Formula & System & Theory & Remark & Result \\
\hline
Ru_4 supported on β-Si$_{3}$N$_{4}$ (10-10) with 4.5 NH$_{2}$ per nm² and 4.5 NH per nm² & most stable configuration found, no reaction with the surface & rev-vdW-DF2 & the same calculation in r2SCAN+rVV10 missed its lab check; may include a change of the surface itself & energy per atom relative to the bulk metal 3.04 eV; binding energy per atom against free atoms (positive if bound) 4.12 eV; energy to split into adsorbed clusters of 2 and 2 atoms 4.37 eV \\
Ir_3 cluster on the clean RuO$_{2}$(110) surface & most stable configuration found, no reaction with the surface & RPBE & the same calculation in r2SCAN+rVV10 missed its lab check; the slab's magnetism may be an artefact & energy per atom relative to the bulk metal 2.24 eV; binding energy per atom against free atoms (positive if bound) 4.29 eV \\